Calculated properties

DFT-r2SCAN run on Sr3Au4Al4 (space group I-43m) finished: reflectivity (450 nm) = 58 %, reflectivity (550 nm) = 58 %, reflectivity (633 nm) = 59 %, reflectivity (650 nm) = 59 %